Simulation summary

Calculations on CuAu-ordered Ga2AsSb with r2SCAN yield an a-axis lattice constant of 4.177 Å and a lattice parameter c of 5.901 Å.